Simulation summary

- Ba2MnTaO6 [I4/mmm], (001) surface, ending in O over 2 Ba, from the bulk band edges: hybrid DFT (HSE06) electron affinity 1.38 eV
- polar orthorhombic hafnium(IV) oxide [Pca2_1], Y incorporated on the Hf sublattice paired with La incorporated on the Hf sublattice: DFT (r2SCAN) (remark: the host may rearrange around La_Hf–Y_Hf(+2); the host may rearrange around La_Hf–Y_Hf(+1)) transition level above valence band (+2/+1) -0.16 eV
- ZnSc2Se4 spinel, (111) slab, top layer half a layer of Sc, then Zn, from the bulk band edges: hybrid DFT (HSE06) electron affinity 3.90 eV
- Na2Cu2ZrS4 [C2/m], (20-1) slab, top layer Cu, then Na, from the bulk band edges: DFT (r2SCAN) ionization potential 3.98 eV
- Ni4TiGeO8 [F-43m], (111) slab, top layer half a layer of Ni, then 4 O and Ti, from the bulk band edges: r²SCAN+U electron affinity 1.88 eV
- CuAlS2 [P-4m2], Ni on Cu's site: r²SCAN with HSE06 band edges unpaired electrons (charge +1) 2, unpaired electrons (charge 0) 1, unpaired electrons (charge -1) 0.00
- Zr3O [R32], single O ↔ Zr site swap, charge: 0: DFT (r2SCAN) (remark: ends as another defect, in which an exchanged atom lies far from the site that it was given) energy to exchange two nearby atoms 7.01 eV
- K3(CO3)F [R-3c], vacant F site, growth conditions most conducive to defect formation: r²SCAN with HSE06 band edges formation energy with Fermi level in mid gap 0.05 eV
- AgPtF5 [C2/c], (13-1) slab, top layer half a layer of F, then F, half a layer of F and F, from the bulk band edges: hybrid DFT (HSE06) electron affinity 6.93 eV
- ordered Cd0.25Zn0.75Te [P-43m], N incorporated on the Te sublattice: r²SCAN+rVV10 with HSE06 band edges transition level above valence band (0/-1) 0.08 eV, transition level below conduction band (0/-1) 1.96 eV
- LiSbF6 [R-3], F vacancy, in the growth that favours it most: r²SCAN with HSE06 band edges formation energy with Fermi level at valence band top (charge +1) -3.02 eV, formation energy with Fermi level at valence band top (charge 0) 1.52 eV, formation energy with Fermi level at valence band top (charge -1) 7.31 eV
- TiIrSi [Pnma], (001) slab, top layer Ti, then Si: DFT (r2SCAN) surface energy 2.66 J/m²
- lanthanum calcium borate [C2], (100) slab, top layer B, then O, from the bulk band edges: hybrid DFT (HSE06) ionization potential 7.92 eV
- trilithium niobate [I-43m], Mg incorporated on the Li sublattice: hybrid DFT (HSE06) (remark: further charges may be stable) zero phonon line (hole capture at charge 0) 4.64 eV, relaxation energy (hole capture at charge 0) 1.13 eV, mean phonon energy (hole capture at charge 0) 78 meV, lower bound on the Huang Rhys factor (hole capture at charge 0) 14.5, classical barrier to nonradiative capture (hole capture at charge 0) 2.73 eV, emission peak if radiative (hole capture at charge 0) 3.51 eV
- Y6NiIn2 [P-62m], (0001) slab, top layer Y3In2, then Y3Ni: DFT (r2SCAN) work function 3.12 eV
- Mn3B [Cmcm], (010) surface, ending in Mn over 2 Mn: DFT (r2SCAN) surface energy 1.93 J/m²